YScV2O8 (space group #119); r2SCAN+SOC; valence spin splitting 0.00 meV; conduction spin splitting 0.00 meV
LaRhIrP2 (space group #129); DFT-r2SCAN; mean Bader charge (La) 1.61 e; mean Bader charge (Rh) -0.29 e; mean Bader charge (Ir) -0.66 e; mean Bader charge (P) -0.33 e
La2IrCuAs2O2 (space group #115); DFT-r2SCAN; nearest neighbours (La–O) 2.39 Å; nearest neighbours (Cu–As) 2.44 Å; nearest neighbours (Ir–As) 2.44 Å
Ba2Ag4Zn3Sn (space group #115); DFT-r2SCAN; bulk modulus 52 GPa
MgNiO2 (space group #123); DFT-r2SCAN; mean spins with what they induce (Ni) 1.81 μB
SrCu4Zn8 (space group #139); DFT-r2SCAN; states at the Fermi level per eV per atom of its element (Sr 4d) 1.10; states at the Fermi level per eV per atom of its element (Cu 3d) 0.12; states at the Fermi level per eV per atom of its element (Zn 3d) 0.008
Ca2Al2Ge3 (space group #12); DFT-r2SCAN; elastic constant (C44) 43.0 GPa; elastic constant (C55) 38.7 GPa; elastic constant (C66) 28.4 GPa; elastic constant (C15) -10.3 GPa; elastic constant (C25) 7.1 GPa; elastic constant (C35) -8.3 GPa
Hf2Ni6Pt (space group #12); DFT-r2SCAN; width of hyperbolic range 0.00 eV; mean interband ε2 from 800 to 2500 nm 47
Li2Fe3VO8 (space group R-3m); r2SCAN+U; nearest neighbours (V–O) 1.89 Å; nearest neighbours (Li–O) 1.93 Å; nearest neighbours (Fe–O) 1.97 Å
HfZrTiNi2Pd2As4 (space group #6); DFT-r2SCAN; field gradient Vzz (Hf) -11.3 ×10²¹ V/m²; field gradient's asymmetry (Hf) 0.46; quadrupole coupling size (Hf) 918 MHz; highest NQR line (Hf) 193 MHz; field gradient Vzz (Zr) 4.95 ×10²¹ V/m²; field gradient's asymmetry (Zr) 0.70
CsCuCoBr5 (space group #2); r2SCAN+U+rVV10; net moment 0.25 μB per atom
Sc2Zr3Ru2 (space group C2/m); DFT-r2SCAN; permittivity at 633 nm (ε1) 0.92; permittivity at 633 nm (ε2) 20